DFT results

* tetragonal Gd2Mo3O12, Ne interstitial defect: r²SCAN interstitial neon binding energy 0.07 eV, relaxation volume Ω_rel of an interstitial neon atom 0.9 Å^3, net spin moment change of the simulation cell after inserting one neon atom 0.00 Bohr magnetons
* Ba12La7LuTi8Nb8O60 (P3m1): HSE06 calculated energy gap 4.05 eV
* cubic VCo (Pm-3m): r²SCAN cell volume per atom 12.1 A^3/atom
* Sr2FeN2 (P-1), (110) surface: r²SCAN surface energy 0.94 J m⁻²
* Pb2TeO5 (C2/c), neutral O vacancy: r²SCAN+rVV10 with the RPA's correction RPA-corrected oxygen vacancy formation energy 2.02 eV
* monoclinic Na4MgSi2Se6 (C2): r²SCAN bulk modulus K 31 GPa
* orthorhombic Gd2SiO5 (Pnma): r²SCAN theoretical density 6.81 g cm⁻³, ΔE vs. competing phases 90 meV per atom, energy of cohesion 6.84 eV/atom [expt.: Gd2SiO5 (P21/c): density = 6.71 g/cm³ (Ce-activated scintillator)]
* orthorhombic Zr2Ga3 (Fdd2), (131)-oriented surface: r²SCAN surface energy 1.81 J m⁻²
* monoclinic BaAs2P (C2/m): r²SCAN+rVV10 magnetic moment per atom 0.00 μB/atom
* orthorhombic La3Ni2Ga3 (Cmcm): r²SCAN formation energy per atom -0.57 eV/atom
* Li3Ag7Sn2 (Fmmm): r²SCAN bulk modulus K 71 GPa
* orthorhombic Ca3Al2Si2 (Immm), (001)-oriented surface: RPBE DFT (RPBE) adsorption energy for H* 0.13 eV
* tetragonal RuTaO4 (I41md): r²SCAN G 100 GPa, tensile modulus 264 GPa
* tetragonal Ag3InGa2Se6 (I-4), vanadium-for-Ag substitution: the study of a defect (r²SCAN+rVV10, against HSE06's band edges) energy of formation of the defect with the Fermi energy at the gap centre, in the growth limit that favours it 1.17 eV
* monoclinic Li4Sr3La5O12 (Pm): r²SCAN+rVV10 cell volume per atom 13.7 A^3/atom
* tetragonal Nb5Se4 (I4/m): r²SCAN G 54 GPa, tensile modulus 141 GPa